When a Pt atom occupying a Ni lattice site (Pt_Ni) in SrNiCuZn (R3m, no. 160) (1-in-8 replacement) is calculated with r2SCAN, the ΔE_sub is -1.45 eV.

When a Ga atom occupying a Ti lattice site (Ga_Ti) in ZrTiSnS6 (P3m1, no. 156) (1-in-4 replacement) is calculated with rVV10, the ΔE_sub is 3.31 eV.

We ran r2SCAN on a Ge atom occupying a Sb lattice site (Ge_Sb) in SbTeSe (C2/m, no. 12) (1-in-12 replacement) and found that its ΔE_sub is 0.65 eV.

We ran rVV10 on a Lu atom occupying a Hf lattice site (Lu_Hf) (next to 4 S, 1 Se and 1 Te) in ordered HfS1.2Se0.4Te0.4 (Cm, no. 8) (1-in-10 replacement) (remark: doubtful: it relaxed to a cell whose proportions differ from the given one's by over 8%) and found that its ΔE_sub is -0.62 eV.